First-principles data

RPBE ΔSCF on r²SCAN+rVV10 geometries run on clean W(110), Si atom (in C2H6Si; bonded to 2 C, and to 3 W of the surface) of the adsorbed product of the step SiMe3* → SiMe2* + Me* (earlier: SiMe3(NMe2) dissociates at its bond to NMe2), surface coverage 0.88 nm⁻² (remark: its lab check passed, but had no case like this; the product may have lower forms) finished: silicon 2p3/2 electron binding energy below the Fermi level after calibration against a single experimental peak = 99.40 eV
PBEsol ΔSCF on r²SCAN+rVV10 geometries run on InGaZnO₄ (amorphous, 6.9 surface OH per nm²), Si atom (in Cl4Si2; bonded to 3 Cl and Si) of the adsorbed product of the step O-H* + O-Si(SiCl3)Cl2* → (O)2Si(SiCl3)Cl* + HCl (earlier: Si2Cl6 binds at O-H and loses Cl as HCl; SiCl3 = trichlorosilyl), surface coverage 0.86 nm⁻² (remark: its lab check passed, but had no case like this; one small patch, and a learned potential made the glass; the surface is metastable, as it has a lower form; the product may have lower forms) finished: binding energy Eb of the silicon 2p3/2 level with respect to the vacuum level of the surface without adsorbates (calibrated to one measured line) = 107.62 eV
PBEsol ΔSCF on r²SCAN+rVV10 geometries run on Si(100)-p(2×2) (clean, buckled dimers), surface Si atom (bonded to 3 Si, and to C of the adsorbate; 0.4 Å below the adsorbate-free surface's top heavy atom) beside intact adsorbed acetone, surface coverage 0.85 nm⁻² finished: binding energy Eb of the silicon 2p3/2 level with respect to the vacuum level of the surface without adsorbates (calibrated to one measured line) = 104.30 eV, XPS chemical shift of Si 2p3/2 from the substrate component = -0.04 eV
HSE06 ΔSCF on r²SCAN+rVV10 geometries run on gaseous diethoxy(methyl)silane (SiHMe(OEt)2), Si atom (bonded to H, 2 O and C), isolated, in vacuum finished: Si 2p3/2 binding energy (referenced to the vacuum level, calibrated to one measured line) = 107.00 eV, Si 2p3/2 BE shift from Si with 4 bonded H neighbors in SiH₄ vapor = -0.10 eV
r²SCAN ΔSCF on r²SCAN+rVV10 geometries run on pristine CoSi₂(111) terminated by a complete Si–Co–Si triple layer, surface Si atom (bonded to H, 3 Co and 3 Si; level with the adsorbate-free surface's top heavy atom) beside reacted AlHMe2 (split into CH3Al (on Co and Si), H (on Co and Si) and CH3 (on Si)), surface coverage 0.91 nm⁻² (remark: its lab check passed, but had no case like this; other products may be lower) finished: silicon 2p3/2 electron binding energy below the Fermi level after calibration against a single experimental peak = 98.96 eV, XPS chemical shift of Si 2p3/2 from the substrate component = -0.43 eV, Si 2p3/2 BE shift from the substrate line (initial-state part only) = -0.22 eV, screening component of the substrate-referenced silicon 2p3/2 binding-energy shift = -0.21 eV
PBEsol ΔSCF on r²SCAN+rVV10 geometries run on clean Mo(110), Si atom (in SiH2; bonded to 2 H, and to 4 Mo of the surface) of the adsorbed product of the step SiH3* → SiH2* + H* (earlier: SiH4 dissociates at its bond to H), surface coverage 0.89 nm⁻² (remark: its lab check passed, but had no case like this; the product may have lower forms) finished: silicon 2p3/2 electron binding energy below the Fermi level after calibration against a single experimental peak = 99.29 eV
PBEsol ΔSCF on r²SCAN+rVV10 geometries run on α-cristobalite SiO2(101) with 4.9 single silanols per nm², Si atom (in C4H12N2Si; bonded to 2 N, and to O of the surface) of the adsorbed product of the step O-SiH(NMe2)2* + H → O-Si(NMe2)2* + H2 (earlier: SiH(NMe2)3 binds at O-H and loses NMe2 as HNMe2), coverage 0.61 per nm² (remark: its lab check passed, but had no case like this; the product may have lower forms) finished: binding energy Eb of the silicon 2p3/2 level with respect to the vacuum level of the surface without adsorbates (calibrated to one measured line) = 106.82 eV, XPS chemical shift of Si 2p3/2 from the substrate component = -1.59 eV
RPBE ΔSCF on r²SCAN+rVV10 geometries run on clean (010) face of orthorhombic NiSi (Pnma, shortest axis b), surface Si atom (bonded to 4 Ni and Si, and to C of the adsorbate; 0.1 Å below the adsorbate-free surface's top heavy atom) beside intact adsorbed W(CO)6, surface coverage 0.89 nm⁻² (remark: its lab check passed, but had no case like this; the thin slab distorts; the surface is metastable, as it has a lower form; a bond of the surface opens) finished: silicon 2p3/2 electron binding energy below the Fermi level after calibration against a single experimental peak = 99.47 eV, XPS chemical shift of Si 2p3/2 from the substrate component = -0.21 eV
r²SCAN ΔSCF on r²SCAN+rVV10 geometries run on Si₀.₅Ge₀.₅(100)(2×1) surface with one hydrogen atom bonded to each end of every dimer, surface Si atom (bonded to Si and 2 Ge, and to O of the adsorbate; level with the adsorbate-free surface's top heavy atom) beside reacted benzaldehyde (turned into C7H7O (with H from the slab, on Si)), surface coverage 0.82 nm⁻² (remark: its lab check passed, but had no case like this; one random arrangement of the alloy; other products may be lower) finished: binding energy Eb of the silicon 2p3/2 level with respect to the vacuum level of the surface without adsorbates (calibrated to one measured line) = 104.79 eV, XPS chemical shift of Si 2p3/2 from the substrate component = 0.84 eV, Si 2p3/2 BE shift from the substrate line (initial-state part only) = 0.51 eV, screening component of the substrate-referenced silicon 2p3/2 binding-energy shift = 0.33 eV
RPBE ΔSCF on r²SCAN+rVV10 geometries run on clean Ru(0001), Si atom (bonded to O and 3 C) of intact adsorbed SiMe3(OH), surface coverage 0.99 nm⁻² (remark: its lab check passed, but had no case like this; the hole is probably overscreened in this small cell) finished: silicon 2p3/2 electron binding energy below the Fermi level after calibration against a single experimental peak = 101.20 eV
r²SCAN ΔSCF on r²SCAN+rVV10 geometries run on β-Si₃N₄(0001) (6.0 NH₂/nm², 6.0 NH/nm²), surface Si atom (bonded to 3 N, and to N of the adsorbate; 1.4 Å below the adsorbate-free surface's top heavy atom) beside reacted NH (turned into H3N2 (with NH2 from the slab, on Si)), surface coverage 0.67 nm⁻² (remark: its lab check passed, but had no case like this; other products may be lower) finished: binding energy Eb of the silicon 2p3/2 level with respect to the vacuum level of the surface without adsorbates (calibrated to one measured line) = 104.72 eV, XPS chemical shift of Si 2p3/2 from the substrate component = 0.05 eV, Si 2p3/2 BE shift from the substrate line (initial-state part only) = -0.15 eV, screening component of the substrate-referenced silicon 2p3/2 binding-energy shift = 0.20 eV
r²SCAN ΔSCF on r²SCAN+rVV10 geometries run on Ir(111), with a quarter layer of O in fcc hollows (2×2), Si atom (bonded to 2 N and 2 C) of intact adsorbed SiMe2(NMe2)2, coverage 0.98 per nm² (remark: its lab check passed, but had no case like this; the hole is probably overscreened in this small cell) finished: silicon 2p3/2 electron binding energy below the Fermi level after calibration against a single experimental peak = 100.94 eV